Relaxed structures from a DFT study of S on O's site near the interface of amorphous HfO2 on monolayer MoS2

They can include metastable forms and reference structures, such as a clean host or a free molecule. Learned potentials proposed many of the starting structures, and made any amorphous part.

A periodic cell (H16Hf92Mo32O191S65, charge +4), relaxed in HSE06+D3(BJ):
396
Lattice="12.6898 10.9897 0 -12.6898 10.9897 0 0 0 19.6023" pbc="T T T"
S -3.303 14.944 1.549
S -0.105 14.95 1.543
S -1.698 17.7 1.536
S -3.266 3.955 1.587
S -4.894 6.721 1.589
S -1.689 6.687 1.586
S 1.473 6.681 1.611
S 4.599 6.706 1.645
S -0.113 9.446 1.554
S 6.197 9.445 1.603
S -6.486 9.461 1.644
S -3.314 9.462 1.615
S 3.053 9.452 1.583
S 9.4 9.465 1.582
S -4.922 12.194 1.584
S -1.715 12.2 1.568
S 1.463 12.193 1.56
S 4.618 12.202 1.571
S 7.796 12.199 1.558
S 11.007 12.208 1.63
S -6.511 14.939 1.611
S 3.05 14.95 1.586
S 6.217 14.955 1.569
S -4.913 17.695 1.564
S 1.485 17.715 1.582
S 4.622 17.726 1.627
S -0.083 20.458 1.591
S 3.043 3.93 1.676
S -0.069 3.961 1.68
S -9.615 9.478 1.659
S -11.15 12.155 1.734
S -8.08 12.19 1.679
Mo -6.467 5.786 3.124
Mo -3.302 5.795 3.111
Mo 6.22 5.792 3.138
Mo -4.894 8.532 3.146
Mo -1.695 8.533 3.1
Mo 1.466 8.536 3.113
Mo 4.623 8.543 3.148
Mo 7.8 8.529 3.105
Mo -3.311 11.302 3.11
Mo -0.125 11.278 3.095
Mo 3.037 11.287 3.115
Mo 6.207 11.292 3.108
Mo 9.376 11.291 3.113
Mo -4.885 14.04 3.102
Mo -1.703 14.05 3.083
Mo 1.46 14.026 3.105
Mo 4.634 14.029 3.112
Mo 7.805 14.032 3.093
Mo -3.302 16.786 3.071
Mo -0.115 16.78 3.083
Mo 3.047 16.774 3.13
Mo -1.69 19.52 3.088
Mo 1.474 19.518 3.148
Mo -0.116 0.273 3.174
Mo 1.477 3.026 3.233
Mo -1.696 3.056 3.156
Mo -0.113 5.799 3.164
Mo 3.044 5.785 3.182
Mo -8.051 8.533 3.188
Mo -6.468 11.286 3.179
Mo -8.051 14.029 3.203
Mo -9.617 11.258 3.261
S -1.737 6.715 4.646
S -3.279 9.447 4.626
S 9.399 9.428 4.609
S -0.114 9.453 4.625
S -1.723 12.225 4.62
S 1.436 12.191 4.632
S 7.784 12.213 4.639
S 6.23 14.935 4.642
S -3.286 14.968 4.619
S -0.123 14.962 4.62
S -4.86 17.698 4.64
S -1.718 17.681 4.603
S -3.316 3.969 4.651
S -0.133 3.984 4.717
S -4.88 6.695 4.664
S 1.464 6.734 4.696
S 4.65 6.715 4.692
S -9.646 9.392 4.746
S -6.451 9.445 4.72
S 3.031 9.463 4.664
S 6.228 9.463 4.662
S -4.867 12.232 4.666
S 4.624 12.203 4.651
S 10.94 12.2 4.67
S 3.049 14.937 4.656
S -6.427 14.961 4.682
S 1.452 17.67 4.661
S 4.644 17.66 4.681
S -0.128 20.402 4.664
S 3.069 3.972 4.75
S -11.257 12.16 4.753
S -8.019 12.204 4.76
H 9.044 10.123 6.675
H -3.666 10.155 6.664
H -1.407 7.496 6.89
H -1.42 18.498 6.941
H -3.675 3.406 7.061
H -3.724 14.433 7.097
O -0.832 10.737 7.217
O -10.24 13.093 7.241
O 2.434 13.07 7.172
O -0.553 7.599 7.321
O 11.861 10.706 7.298
O -3.574 10.839 7.333
O 9.109 10.813 7.341
O -0.668 13.624 7.316
O -0.693 2.621 7.351
H 6.239 5.477 7.385
H 6.256 16.468 7.428
O -0.567 18.574 7.377
O 6.672 6.337 7.498
Hf -2.005 12.249 7.496
Hf 10.674 12.22 7.538
O 1.548 4.814 7.595
O -6.028 6.351 7.555
O 3.57 6.66 7.63
O 1.554 15.823 7.574
O 3.583 17.723 7.571
O -8.439 9.879 7.843
O 4.261 9.851 7.78
O -7.411 14.931 7.792
O 5.292 14.962 7.754
O 1.861 9.847 7.911
O -3.782 13.868 7.882
O 8.947 13.85 7.859
O -10.827 9.844 7.996
O 5.126 12.13 8.192
Hf 3.557 15.835 8.2
Hf 0.978 2.912 8.321
Hf 3.542 4.772 8.264
O -1.698 5.129 8.257
Hf -0.076 9.376 8.349
Hf -9.648 11.575 8.334
Hf 3.048 11.563 8.263
O -7.571 12.155 8.277
Hf 1.015 13.913 8.276
O -1.675 16.028 8.321
Hf -0.064 20.341 8.437
Hf 0.087 5.919 8.517
O 7.521 9.023 8.456
O -5.184 9.08 8.466
Hf 0.075 16.88 8.532
Hf -9.478 8.29 8.643
Hf 3.201 8.289 8.581
Hf -6.144 13.648 8.636
Hf 6.521 13.634 8.588
Hf 5.941 10.27 8.771
Hf -6.771 10.303 8.852
O 1.244 7.61 9.05
O 1.262 18.556 9.075
Hf 7.161 7.082 9.196
Hf -5.534 7.175 9.209
O 7.442 11.732 9.235
O 0.997 1.176 9.303
O -5.231 11.723 9.254
O 1.017 12.194 9.262
O -3.644 6.507 9.382
O -2.024 8.901 9.365
Hf -3.62 10.13 9.376
Hf 9.047 10.108 9.391
O -2.268 11.771 9.403
O 10.378 11.767 9.447
O -3.616 17.468 9.365
O -2.029 19.898 9.418
Hf -3.088 4.508 9.49
O 5.252 8.114 9.509
O 2.97 14.291 9.505
O 7.505 15.327 9.529
O -5.24 15.437 9.529
Hf -3.111 15.444 9.549
O 2.906 3.259 9.593
O -7.452 8.161 9.577
O 0.484 4.326 9.841
O 0.627 15.308 9.924
O 3.572 16.687 10.079
O 3.657 5.585 10.167
O 0.395 9.819 10.305
O 3.11 11.237 10.273
O -0.501 6.62 10.433
O -9.59 11.22 10.351
O -0.562 17.568 10.4
O 0.433 20.722 10.411
O -6.754 13.589 10.513
O 5.887 13.588 10.463
O -1.592 14.246 10.529
O -1.688 3.245 10.551
O 3.022 8.375 10.714
O 5.726 10.58 10.707
O -4.269 8.603 10.839
O 8.394 8.585 10.832
O -6.968 10.656 10.789
O 3.015 19.352 10.806
Hf -2.506 7.425 10.887
Hf -2.537 18.388 10.884
O -6.237 6.263 10.972
O 6.46 6.258 11.042
O -4.163 13.702 10.997
Hf 0.824 8.077 11.136
Hf 1.13 11.612 11.145
Hf 4.602 7.047 11.222
Hf -11.556 11.566 11.183
O 8.449 13.648 11.231
Hf 0.839 18.91 11.168
O -2.466 5.416 11.292
O -3.825 10.981 11.314
O 8.783 10.976 11.302
Hf -2.414 12.626 11.27
Hf 10.201 12.609 11.314
Hf 2.796 15.106 11.325
O -2.487 16.375 11.343
Hf 4.581 17.979 11.28
Hf 2.952 4.036 11.442
Hf -5.606 12.103 11.402
Hf 6.982 12.095 11.385
Hf -0.539 4.746 11.54
Hf -5.845 15.196 11.523
Hf 6.775 15.219 11.467
Hf -0.551 15.715 11.589
Hf 3.978 10.22 11.773
Hf -8.704 10.223 11.86
O 1.416 16.589 11.943
O 1.462 5.393 12
O -0.733 0.763 12.131
O 1.717 2.382 12.113
O -1.089 8.39 12.06
O 1.734 13.393 12.059
O 4.783 15.428 12.15
O -1.111 19.241 12.105
O -0.684 11.848 12.161
O 4.887 4.244 12.283
O 2.023 10.322 12.45
O -7.492 8.633 12.485
O 5.169 8.641 12.473
O -10.642 10.414 12.604
Hf 8.193 9.366 12.727
Hf -4.44 9.361 12.752
O -4.558 4.785 12.951
O 3.723 6.563 13.034
O -3.415 7.467 12.989
O 1.492 7.977 13.011
O 4.489 11.656 12.959
O -5.849 13.441 13.045
O 6.668 13.526 13.023
O -4.508 15.69 13.034
O -3.496 18.432 12.964
O 1.453 18.969 13.046
O -5.607 10.908 13.147
O -8.226 11.632 13.103
O 3.693 17.623 13.136
O 7.067 10.957 13.155
O -0.49 3.561 13.314
O -2.918 12.755 13.256
O 9.811 12.661 13.376
O -0.402 14.664 13.366
O -0.582 6.196 13.495
O 9.9 9.897 13.506
O -2.788 9.879 13.624
O 2.714 15.137 13.621
O 2.791 4.078 13.687
O -0.52 17.219 13.719
Hf 1.805 6.202 13.914
Hf -1.606 8.093 14.011
Hf 11.242 11.279 13.993
Hf 1.724 17.132 13.981
Hf -1.724 18.914 14.003
Hf 1.234 2.816 14.095
O 6.011 5.998 14.134
O -6.677 6.079 14.1
Hf -1.53 11.467 14.096
Hf 1.306 13.684 14.113
Hf 8.416 14.041 14.065
Hf -7.761 7.814 14.307
Hf 4.961 7.752 14.302
Hf 1.601 9.589 14.342
Hf -4.181 14.028 14.283
Hf 4.602 15.582 14.33
Hf 4.644 4.512 14.378
Hf -4.637 6.372 14.367
O -5.501 8.388 14.431
O 7.14 8.371 14.365
O -0.399 9.775 14.377
Hf -6.815 11.923 14.414
Hf 5.791 11.981 14.377
Hf -4.669 17.297 14.357
Hf 1.491 20.489 14.358
O -0.532 20.488 14.528
O 0.852 0.761 14.603
O 1.753 11.637 14.656
O -9.23 9.202 14.829
Hf -1.164 4.83 14.903
O 3.514 9.089 14.855
O -7.91 13.553 15.106
O 4.708 13.614 15.05
O -2.716 17.208 15.135
O 0.918 4.744 15.186
O -2.567 6.345 15.163
Hf -1.151 15.819 15.19
O -2.59 3.41 15.282
O -0.256 12.784 15.331
O 0.906 15.643 15.337
O -4.868 4.594 15.38
O 3.497 6.037 15.377
O 0.963 7.592 15.361
O 7.485 12.843 15.441
O -2.512 14.301 15.444
O 3.421 16.916 15.432
O 1.313 18.601 15.394
O -4.924 15.545 15.494
O -7.037 10.31 15.629
O -5.176 12.773 15.55
O 5.642 10.47 15.694
O 9.801 8.738 15.813
O -2.551 11.587 15.775
O 2.229 2.668 16.04
O -2.254 8.666 16.021
O 10.893 11.657 15.978
O -0.172 2.663 16.098
O 2.219 13.696 16.099
O 5.308 7.912 16.304
O -7.573 7.832 16.372
O -4.926 6.927 16.483
O 7.853 6.941 16.451
Hf 7.124 8.896 16.484
O -11.204 9.883 16.534
O 5.326 15.615 16.467
O 5.237 4.556 16.563
Hf -5.773 8.906 16.55
O 1.773 9.798 16.622
Hf -11.455 11.91 16.621
O -0.773 17.593 16.553
O 8.181 10.612 16.717
Hf 1.32 11.819 16.704
Hf -8.88 9.624 16.817
Hf 4.018 9.678 16.824
O -1.003 5.177 16.904
Hf -2.081 2.534 17.012
Hf -1.473 13.119 17.018
Hf -8.484 13.553 17.05
Hf 4.224 13.651 17.031
Hf -2.604 18.176 17.085
Hf 1.019 4.143 17.164
Hf -5.391 5.032 17.221
Hf -2.253 6.951 17.223
O -4.637 10.416 17.206
O -9.454 11.636 17.169
O -0.882 15.106 17.151
Hf 0.78 18.809 17.23
Hf 1.166 7.907 17.276
Hf 10.153 10.235 17.256
Hf -2.475 10.276 17.296
O 3.408 11.685 17.264
Hf 1.196 15.077 17.299
Hf -5.477 16.062 17.329
Hf 3.835 5.993 17.387
O -0.619 11.076 17.39
Hf 7.651 12.477 17.395
Hf 3.828 17.122 17.389
Hf -4.993 12.524 17.509
O 1.706 5.994 17.586
O 8.547 14.281 17.57
O 2.945 19.056 17.746
O 3.224 7.996 17.813
O 1.612 17.026 17.81
O -1.173 19.748 17.814
O 3.11 4.062 17.941
O -6.96 12.591 17.868
O 5.888 13.09 17.945
O -0.616 7.716 18.021
O 0.523 13.251 17.977
O 3.249 15.154 17.972
O -7.166 9.531 18.114
O 5.816 9.684 18.06
O 9.667 12.064 18.135
O -2.978 12.287 18.141
O -4.892 14.403 18.099
O 8.809 8.653 18.175
O -3.558 16.699 18.222
O -0.066 0.765 18.25
O -3.61 5.728 18.315
O -3.192 8.5 18.332
O 5.739 16.978 18.447
O -0.664 3.236 18.49
O 5.672 6.044 18.488
H -6.968 10.386 18.513
H -3.146 15.982 18.713
H -3.257 5.047 18.897
S 0.371 2.111 18.975
H 5.846 9.453 18.994
H 8.696 8.592 19.129
H -6.767 6.515 19.229
H 5.781 6.546 19.299
H -3.424 8.433 19.261

A periodic cell (H16Hf92Mo32O191S65, charge +3, net moment 1 μB), relaxed in HSE06+D3(BJ):
396
Lattice="12.6898 10.9897 0 -12.6898 10.9897 0 0 0 19.6023" pbc="T T T"
S 1.189 6.77 1.548
S -0.401 9.535 1.542
S 1.182 1.277 1.622
S -3.554 4.029 1.594
S -0.392 4.018 1.587
S 2.756 4.009 1.589
S -5.171 6.79 1.581
S -1.985 6.772 1.566
S 4.341 6.783 1.564
S 7.534 6.787 1.56
S -9.919 9.529 1.612
S -6.765 9.524 1.612
S -3.611 9.544 1.633
S 2.778 9.54 1.551
S 5.942 9.535 1.584
S 9.128 9.54 1.613
S -8.354 12.259 1.595
S -5.173 12.269 1.573
S -1.988 12.282 1.601
S 1.183 12.275 1.575
S 4.349 12.277 1.572
S 7.535 12.274 1.573
S 10.716 12.285 1.638
S -6.758 15.009 1.558
S -3.56 15.018 1.574
S -0.39 15.024 1.583
S 2.764 15.016 1.597
S 5.937 15.022 1.573
S -1.975 17.77 1.581
S 1.195 17.772 1.597
S 4.337 17.783 1.613
S -0.386 20.492 1.672
Mo -1.977 3.137 3.148
Mo 1.184 3.113 3.149
Mo -6.747 5.861 3.116
Mo -3.578 5.873 3.11
Mo -0.392 5.867 3.099
Mo 2.771 5.86 3.098
Mo 5.941 5.863 3.084
Mo -5.186 8.602 3.137
Mo -1.974 8.606 3.091
Mo 1.19 8.607 3.076
Mo 4.353 8.613 3.099
Mo 7.515 8.606 3.11
Mo -0.396 11.348 3.11
Mo -6.755 11.36 3.131
Mo -3.591 11.376 3.129
Mo 2.766 11.357 3.11
Mo 5.936 11.361 3.111
Mo 9.105 11.368 3.138
Mo -8.334 14.102 3.116
Mo -5.166 14.109 3.095
Mo -1.98 14.12 3.124
Mo 1.185 14.096 3.131
Mo 4.358 14.101 3.117
Mo 7.527 14.11 3.105
Mo 2.77 16.842 3.135
Mo -3.579 16.854 3.1
Mo -0.393 16.852 3.124
Mo -1.988 19.582 3.141
Mo -0.396 0.364 3.169
Mo -8.336 8.615 3.153
Mo -9.926 11.355 3.157
Mo 1.207 19.582 3.159
S -1.985 6.784 4.63
S 1.2 6.787 4.628
S 4.363 6.777 4.625
S 7.517 6.773 4.63
S -3.568 9.505 4.622
S -0.38 9.504 4.611
S 2.764 9.514 4.633
S 9.094 9.503 4.638
S -1.992 12.278 4.65
S -6.742 15.034 4.628
S -3.587 15.032 4.642
S 5.947 15.019 4.644
S 1.179 1.282 4.691
S 2.791 4.047 4.658
S -3.588 4.052 4.656
S -0.39 4.072 4.665
S -5.162 6.772 4.655
S -9.912 9.521 4.698
S -6.748 9.533 4.688
S 5.93 9.524 4.651
S -8.329 12.284 4.671
S -5.177 12.297 4.659
S 1.177 12.252 4.651
S 4.352 12.267 4.652
S 7.505 12.287 4.656
S 10.683 12.289 4.68
S -0.394 15.031 4.659
S 2.784 15.008 4.666
S -2.005 17.743 4.653
S 1.197 17.743 4.682
S 4.367 17.754 4.666
S -0.391 20.486 4.674
H -3.661 10.097 6.687
H 8.997 10.197 6.675
H -1.364 7.5 6.909
H -1.435 18.461 6.944
H -3.698 3.45 7.111
H -3.701 14.394 7.096
O -0.783 10.711 7.247
O -10.195 13.06 7.178
O 2.473 13.09 7.215
O -0.625 2.639 7.314
O -0.508 7.59 7.338
O 11.904 10.743 7.256
O -0.662 13.592 7.335
O -0.563 18.559 7.336
H 6.315 5.471 7.449
O -3.533 10.769 7.362
O 9.159 10.856 7.356
H 6.271 16.456 7.417
O -5.965 6.316 7.531
Hf -1.988 12.203 7.511
Hf 10.73 12.253 7.53
O 1.622 4.831 7.58
O 6.699 6.353 7.568
O 3.64 6.704 7.641
O 1.581 15.794 7.598
O 3.621 17.635 7.645
O -8.377 9.841 7.798
O 4.312 9.884 7.82
O -7.345 14.924 7.785
O 5.325 14.932 7.802
O -10.786 9.837 7.927
O -3.76 13.822 7.875
O 8.947 13.889 7.907
O 1.913 9.856 7.961
O -7.498 12.111 8.225
Hf 1.061 2.918 8.275
Hf 3.621 4.808 8.252
O -1.638 5.087 8.314
Hf -9.581 11.555 8.275
Hf 3.095 11.588 8.311
O 5.176 12.161 8.264
Hf 1.007 13.894 8.314
Hf 3.578 15.746 8.278
O -1.679 16.059 8.299
Hf -0.02 9.358 8.394
Hf -0.036 20.335 8.353
Hf 0.139 5.902 8.527
O -5.107 8.987 8.519
O 7.561 9.066 8.465
Hf 0.101 16.871 8.533
Hf -9.447 8.278 8.585
Hf 3.257 8.312 8.621
Hf -6.09 13.616 8.62
Hf 6.592 13.654 8.653
Hf -6.696 10.24 8.812
Hf 5.982 10.301 8.837
O 1.283 18.571 9.027
O 1.304 7.594 9.064
Hf -5.473 7.043 9.236
Hf 7.212 7.14 9.238
O -5.179 11.674 9.247
O 1.055 1.19 9.256
O 7.502 11.74 9.257
O 1.056 12.164 9.297
O -3.549 6.498 9.408
O -1.952 8.876 9.416
Hf -3.567 10.072 9.409
Hf 9.114 10.127 9.387
O -2.228 11.73 9.419
O 10.464 11.772 9.436
O -3.588 17.472 9.407
O -1.982 19.886 9.382
O 2.991 3.27 9.536
Hf -3.052 4.478 9.547
O -7.384 8.105 9.53
O -5.182 15.392 9.537
O 5.304 8.167 9.57
O 2.955 14.233 9.592
Hf -3.062 15.445 9.56
O 7.501 15.466 9.561
O 0.602 4.322 9.847
O 0.542 15.301 9.85
O 3.724 5.598 10.154
O 3.739 16.546 10.175
O -9.537 11.217 10.287
O 3.177 11.221 10.32
O 0.425 20.763 10.309
O -0.452 6.603 10.44
O 0.462 9.77 10.357
O -0.465 17.592 10.436
O -1.566 3.251 10.527
O -6.717 13.551 10.494
O 5.982 13.607 10.531
O -1.579 14.232 10.554
O -9.629 8.344 10.703
O -6.915 10.594 10.741
O 3.07 8.351 10.756
O 8.457 8.599 10.825
O 5.807 10.636 10.783
Hf -2.43 7.395 10.933
O -4.183 8.553 10.909
Hf -2.461 18.388 10.888
O 6.507 6.256 11.045
O -4.132 13.65 11.004
O 8.562 13.712 11.046
O -6.184 6.268 11.089
Hf -11.525 11.561 11.124
Hf 0.892 19.01 11.126
Hf -8.057 7.037 11.23
Hf 0.906 8.017 11.172
Hf 1.19 11.567 11.178
O -2.412 5.387 11.346
Hf 4.646 7.034 11.261
O -3.784 10.948 11.324
O 8.888 10.991 11.308
Hf -2.374 12.602 11.276
Hf 10.31 12.635 11.298
O -2.409 16.384 11.331
Hf 2.988 4.037 11.398
Hf -5.569 12.065 11.379
Hf 7.121 12.112 11.418
Hf -0.46 4.733 11.547
Hf 3.008 15.003 11.459
Hf -5.809 15.168 11.508
Hf 6.895 15.217 11.556
Hf -0.47 15.706 11.594
Hf -8.659 10.243 11.816
Hf 4.058 10.24 11.838
O 1.819 2.343 12.04
O 1.538 5.448 11.961
O 1.54 16.392 11.954
O -1.015 8.333 12.12
O 1.835 13.322 12.113
O -1.03 19.311 12.101
O -0.639 0.826 12.181
O -0.629 11.82 12.176
O -7.771 15.241 12.257
O 4.947 15.244 12.316
O -10.64 10.27 12.431
O -7.503 8.635 12.48
O 5.231 8.643 12.49
O 2.096 10.288 12.492
Hf 8.273 9.35 12.731
Hf -4.372 9.343 12.785
O -3.386 18.439 12.943
O -8.163 11.678 13.002
O -5.8 13.437 13.021
O -4.462 15.686 13.004
O 1.561 18.895 12.98
O -4.454 4.759 13.094
O 3.799 6.55 13.095
O -3.33 7.433 13.107
O 1.552 7.932 13.056
O -5.566 10.887 13.135
O 4.553 11.64 13.074
O 6.887 13.475 13.063
O 3.806 17.516 13.084
O 7.161 10.937 13.182
O -0.368 3.58 13.283
O -2.856 12.74 13.261
O 9.811 12.746 13.299
O -0.336 14.63 13.359
O 9.969 9.876 13.511
O 2.811 4.064 13.647
O -0.49 6.164 13.564
O -2.71 9.866 13.624
O -0.46 17.206 13.618
O 2.825 15.057 13.699
Hf 1.837 6.123 13.937
Hf 1.818 17.091 13.941
Hf 1.371 2.629 14.041
Hf -1.606 18.986 13.991
O 6.071 5.987 14.147
Hf -1.518 8.048 14.068
Hf -1.472 11.439 14.095
Hf 11.19 11.383 14.078
Hf 1.36 13.643 14.128
O -6.574 6.017 14.227
Hf -7.704 7.744 14.286
Hf 5.065 7.762 14.319
Hf -4.12 14.033 14.258
Hf 8.528 14.064 14.271
Hf -4.593 17.301 14.335
Hf 1.615 20.474 14.314
Hf 4.672 4.525 14.368
O -5.489 8.376 14.399
O 7.224 8.35 14.355
Hf 1.656 9.532 14.375
O -0.346 9.731 14.444
Hf 5.922 11.945 14.436
Hf -6.779 11.962 14.36
Hf 4.688 15.521 14.421
Hf -4.56 6.37 14.466
O -0.422 20.625 14.529
O -10.941 11.597 14.593
O 1.78 11.578 14.684
O -9.127 9.15 14.79
Hf -1.062 4.719 14.943
O 3.566 9.038 14.888
O -7.862 13.567 15.088
O 4.821 13.566 15.137
Hf -1.079 15.857 15.13
O -2.654 17.258 15.086
O 0.961 4.629 15.24
O -0.206 1.814 15.311
O -2.381 6.294 15.325
O -0.207 12.765 15.332
O 0.975 15.618 15.315
O 1.377 18.579 15.326
O -2.461 3.311 15.391
O 3.503 5.936 15.428
O 1.045 7.497 15.398
O -2.443 14.344 15.407
O 3.502 16.939 15.42
O -5.144 12.8 15.527
O -4.815 15.56 15.477
O -4.714 4.664 15.596
O -6.999 10.405 15.618
O 7.533 12.887 15.581
O 5.744 10.362 15.662
O -2.528 11.664 15.749
O 10.277 11.591 15.807
O 9.77 8.824 15.905
O 2.307 2.67 16.035
O -2.326 8.75 16.035
O 2.272 13.631 16.116
O -7.48 7.867 16.335
O 5.384 7.853 16.329
O 7.92 6.949 16.443
O -0.708 17.621 16.391
Hf 7.182 8.92 16.534
Hf -5.75 9.008 16.495
O -4.742 7.134 16.559
O 1.759 9.717 16.646
O -11.04 9.775 16.561
Hf -11.3 11.82 16.6
O -7.339 15.55 16.559
O 5.326 15.594 16.58
Hf 1.325 11.755 16.711
Hf -8.833 9.572 16.798
Hf 4.049 9.607 16.837
Hf -1.472 2.267 16.934
O -0.813 4.306 16.996
Hf -1.433 13.181 16.974
Hf -8.382 13.5 17.054
Hf 4.247 13.527 17.088
O -0.831 15.149 17.123
Hf -2.546 18.169 17.057
Hf 1.286 4.051 17.203
O 8.067 10.649 17.227
O -9.327 11.603 17.224
Hf 0.856 18.776 17.183
Hf -2.46 7.109 17.269
Hf 1.202 7.794 17.301
Hf 10.099 10.293 17.344
Hf -2.459 10.38 17.294
O -4.602 10.458 17.265
O 3.388 11.586 17.278
Hf 1.24 15.03 17.281
Hf -5.404 16.085 17.304
Hf -5.492 5.188 17.369
Hf 3.958 5.978 17.413
O -0.585 11.063 17.382
O 12.122 11.138 17.384
Hf 3.808 17.059 17.416
Hf -4.935 12.569 17.49
Hf 7.719 12.68 17.552
O 1.841 5.935 17.727
O 3.267 7.955 17.796
O 1.639 16.98 17.792
O 3.028 18.981 17.752
O -1.067 19.549 17.815
O 0.499 2.307 17.875
O -0.623 7.326 17.857
O -6.868 12.59 17.918
O 5.79 12.653 17.939
O 3.312 4.002 18
O 0.524 13.239 17.962
O 3.262 15.079 18.009
O 5.777 9.444 18.12
O -7.116 9.554 18.096
O -2.919 12.351 18.127
O 9.782 12.444 18.104
O -4.83 14.431 18.101
O 8.934 8.558 18.241
O 7.761 14.549 18.2
O -3.461 16.681 18.193
O -3.606 5.781 18.368
O 5.782 6.089 18.509
O -7.044 6.19 18.509
O -2.927 8.701 18.51
H -6.941 10.429 18.467
H 6.004 10.254 18.584
H -3.05 15.947 18.654
H -3.317 5.067 18.944
S -0.421 21.548 18.938
H 5.951 6.834 19.09
H -6.909 6.886 19.156
H 8.771 8.496 19.185
H -3.37 8.727 19.364
